First-principles data

At the PET-OMAD-S (machine-learned potential) level, NbTiC (P3m1, No. 156) (remark: doubtful: the cell is unstable against strain in DFT) shows an elastic constant C44 of 42.36 GPa.

According to MACE-MPA-0 (machine-learned potential), AlInCTe (R3m, No. 160) (remark: doubtful: it relaxed to a cell whose proportions differ from the given one's by over 8%) has an elastic constant C44 of 14.23 GPa, a Poisson's ratio (Hill average) of 0.365, a longitudinal speed of sound in a polycrystal of 3.900 km/s, a transverse speed of sound in a polycrystal of 1.798 km/s and an elastic Debye temperature of 221.3 K.

According to PET-MAD-S 1.6 (machine-learned potential), ordered Mg0.2Zn0.8S0.8Se0.2 (R3m, No. 160) has an elastic constant C44 of 25.43 GPa, a Poisson's ratio (Hill average) of 0.308, a longitudinal speed of sound in a polycrystal of 5.242 km/s, a transverse speed of sound in a polycrystal of 2.760 km/s and an elastic Debye temperature of 334.1 K.

According to PBE+D3(BJ), Zn2PBr (P3m1, No. 156) has an elastic constant C44 of 6.14 GPa and a Poisson's ratio (Hill average) of 0.327.

At the PET-OMat-S (machine-learned potential) level, FePt2Ni3 (P4/mmm) shows an elastic constant C44 of 104.8 GPa and a Poisson's ratio (Hill average) of 0.336.

At the PET-OMat-S (machine-learned potential) level, ordered W0.5Mo0.5GeSi (P4mm, No. 99) shows an elastic constant C44 of 143.8 GPa and a Poisson's ratio (Hill average) of 0.194.

According to PET-OMat-S+D3(BJ) (machine-learned potential), BiSbSeTe2 (R3m) has an elastic constant C44 of 24.65 GPa.

According to GGA-PBEsol, ordered Na0.5K0.5H (P4/mmm, No. 123) has an elastic constant C44 of 13.83 GPa, a Poisson's ratio (Hill average) of 0.197, a longitudinal speed of sound in a polycrystal of 5.046 km/s, a transverse speed of sound in a polycrystal of 3.099 km/s and an elastic Debye temperature of 388.3 K.

According to PET-OMat-S (machine-learned potential), Al2Ga3InP6 (P3m1, No. 156) has an elastic constant C44 of 36.59 GPa, a Poisson's ratio (Hill average) of 0.255 and a Vickers hardness (empirical estimate) of 6.544 GPa.

At the GGA-PBEsol level, ordered MgSn0.25Si0.75N2 (P3m1, No. 156) shows an elastic constant C44 of 57.80 GPa, a highest zone-centre vibration of the computed cell of 1004 cm⁻¹, an energy of mixing from MgSiN2 and MgSnN2 in the P3m1 structure of -4.287 meV/atom, a Poisson's ratio (Hill average) of 0.286, a longitudinal speed of sound in a polycrystal of 8.107 km/s and a transverse speed of sound in a polycrystal of 4.440 km/s.

According to MACE-MPA-0 (machine-learned potential), Pt2FeMo (P4/mmm, No. 123) has an elastic constant C44 of 139.6 GPa, a Poisson's ratio (Hill average) of 0.292, a longitudinal speed of sound in a polycrystal of 5.210 km/s, a transverse speed of sound in a polycrystal of 2.823 km/s and an elastic Debye temperature of 382.4 K.

According to SevenNet-l3i5 (machine-learned potential), ordered AlP0.75As0.25 (R3m, No. 160) has an elastic constant C44 of 33.51 GPa, a Poisson's ratio (Hill average) of 0.295, a Vickers hardness (empirical estimate) of 5.861 GPa, a longitudinal speed of sound in a polycrystal of 7.070 km/s, a transverse speed of sound in a polycrystal of 3.809 km/s and an elastic Debye temperature of 456.0 K.

At the PET-MAD-S 1.6 (machine-learned potential) level, BiTlSeTe (R3m, No. 160) shows an elastic constant C44 of 22.46 GPa.

According to MACE-MPA-0 (machine-learned potential), InAlO3 (R3c, No. 161) has an elastic constant C44 of 84.39 GPa, a Poisson's ratio (Hill average) of 0.269, a longitudinal speed of sound in a polycrystal of 6.954 km/s, a transverse speed of sound in a polycrystal of 3.909 km/s and an elastic Debye temperature of 590.3 K.

At the PET-OMAD-S (machine-learned potential) level, ordered In0.4Ga0.6P0.2As0.8 (R3m, No. 160) shows an elastic constant C44 of 26.93 GPa, a Poisson's ratio (Hill average) of 0.280, a Vickers hardness (empirical estimate) of 4.731 GPa, a longitudinal speed of sound in a polycrystal of 4.421 km/s, a transverse speed of sound in a polycrystal of 2.445 km/s and an elastic Debye temperature of 279.7 K.

At the PET-MAD-S 1.6 (machine-learned potential) level, HgZnS2 (P3m1) shows an elastic constant C44 of 17.30 GPa.

According to PET-OMAD-S (machine-learned potential), TaMoN2 (P3m1) has an elastic constant C44 of 41.20 GPa, a Poisson's ratio (Hill average) of 0.400, a longitudinal speed of sound in a polycrystal of 5.599 km/s, a transverse speed of sound in a polycrystal of 2.287 km/s and an elastic Debye temperature of 334.5 K.

According to PET-OMat-S (machine-learned potential), Fe2CaPAs (I4mm, No. 107) has an elastic constant C44 of 65.52 GPa, a Poisson's ratio (Hill average) of 0.199, a longitudinal speed of sound in a polycrystal of 5.454 km/s, a transverse speed of sound in a polycrystal of 3.342 km/s and an elastic Debye temperature of 440.1 K.

According to MACE-MPA-0 (machine-learned potential), Sc3YB8 (P6/mmm, No. 191) has an elastic constant C44 of 152.6 GPa, a highest zone-centre vibration of the computed cell of 757.8 cm⁻¹, an energy of mixing from YB2 and ScB2 in the P6/mmm structure of 26.30 meV/atom, a Poisson's ratio (Hill average) of 0.187, a longitudinal speed of sound in a polycrystal of 10.25 km/s and a transverse speed of sound in a polycrystal of 6.359 km/s.

According to SevenNet-0 (machine-learned potential), Sc3Lu5Te (P-62m, No. 189) has an elastic constant C44 of 10.09 GPa, a highest zone-centre vibration of the computed cell of 142.2 cm⁻¹, an energy of mixing from Lu8Te and Sc8Te in the P-62m structure of 7.786 meV/atom, a Poisson's ratio (Hill average) of 0.390, a longitudinal speed of sound in a polycrystal of 3.097 km/s and a transverse speed of sound in a polycrystal of 1.314 km/s.

At the MACE-MPA-0 (machine-learned potential) level, Cu5W (P6322, No. 182) shows an elastic constant C44 of 40.34 GPa, a Poisson's ratio (Hill average) of 0.373, a longitudinal speed of sound in a polycrystal of 4.787 km/s, a transverse speed of sound in a polycrystal of 2.154 km/s and an elastic Debye temperature of 310.5 K.

At the PBE+D3(BJ) level, ordered In0.25Ga0.75Te0.25Se0.75 (P3m1, No. 156) (remark: doubtful) shows an elastic constant C44 of 9.31 GPa and a Poisson's ratio (Hill average) of 0.288.

According to SevenNet-0 (machine-learned potential), HfSiC2 (P3m1, No. 156) has an elastic constant C44 of 56.11 GPa, a Poisson's ratio (Hill average) of 0.342, a longitudinal speed of sound in a polycrystal of 6.237 km/s, a transverse speed of sound in a polycrystal of 3.059 km/s and an elastic Debye temperature of 436.1 K.

According to PET-OMAD-S (machine-learned potential), Sn6CuAu5 (P-3m1, No. 164) has an elastic constant C44 of 28.98 GPa.